DFT results

Compound & Space group & Method & Lattice constant a [Å] & Lattice constant c [Å] & Density [g/cm³] & Mean distance to the nearest neighbour [Å] & Shortest distance from Mg to its first shell of neighbours [Å] & Longest distance from Mg to its first shell of neighbours [Å] \\
\hline
ZnCdMgO$_{3}$ & P$\bar{3}$m1 & DFT (r2SCAN) & 3.096 & 15.40 & 6.497 & 2.166 & 2.126 & 2.136 \\